Task: estimate the r2SCAN on r2SCAN+rVV10 geometries result for a surface O atom (bonded to H and Si, and to Hf of the adsorbate; level with the adsorbate-free surface's top heavy atom) beside the adsorbed product of the step O-HfCl3* + MeNH2 → O-HfCl2(NHMe)* + HCl (earlier: HfCl4 binds at O-H and loses Cl as HCl) on hydroxylated α-cristobalite SiO2(101) (single silanols, 4.9 OH/nm²) (adsorption density 0.61 nm⁻²) (remark: the product may have lower forms).
Answer: ground-state Bader charge of O -1.45 e and Bader charge on core-ionised O, counting the hole's positive charge -1.04 e

Q: What does r2SCAN on r2SCAN+rVV10 geometries give for a surface O atom (bonded to 3 Hf, and to Hf of the adsorbate; 1.0 Å below the adsorbate-free surface's top heavy atom) beside the adsorbed product of the step O-H* + O-Hf(NEtMe)3* → (O)2Hf(NEtMe)2* + HNEtMe (earlier: Hf(NEtMe)4 binds at O-H and loses NEtMe as HNEtMe) on hydroxylated monoclinic HfO2(-111), with 2.3 terminal OH and 2.3 bridging OH per nm² (coverage 0.76 per nm²) (remark: the product may have lower forms)?
A: The ground-state Bader charge of O is -1.36 e and the Bader charge on core-ionised O, counting the hole's positive charge is -0.83 e.

Q: What does r2SCAN on r2SCAN+rVV10 geometries give for an O atom (bonded to C and Si; accepting an H bond from O; one of 3 alike) of intact adsorbed Si(OEt)4 on am-InGaZnO4 with a surface OH concentration of 6.9 per nm² (adsorption density 0.86 nm⁻²) (remark: one small patch, and a learned potential made the glass; the surface is metastable, as it has a lower form; partly dissociated, with a bond stretched by over 18%; a bond of the surface opens)?
A: The ground-state Bader charge of O is -1.36 e, the Bader charge on core-ionised O, counting the hole's positive charge is -0.79 e, the increase in the adsorbate's Bader electron population with the core hole (an overestimate of the charge transfer) is 0.13 and the spread of the O 1s initial-state shifts across like atoms (highest minus lowest) is 0.18 eV.

Task: estimate the r2SCAN on r2SCAN+rVV10 geometries result for an O atom (bonded to C, and to Al of the surface) of intact adsorbed HCOOH on pristine (0001) facet of α-phase Al2O3 (adsorption density 0.73 nm⁻²) (remark: at best metastable, as a reacted form is lower).
Answer: ground-state Bader charge of O -1.29 e

Q: What does r2SCAN on r2SCAN+rVV10 geometries give for a surface O atom (bonded to 4 Zr; 2.6 Å below the surface's top heavy atom; one of 8 alike) of hydroxylated m-ZrO2(001) slab with 7.5 bridge-bonded OH per nm² of surface?
A: The ground-state Bader charge of O is -1.34 e and the Bader charge on core-ionised O, counting the hole's positive charge is -0.84 e.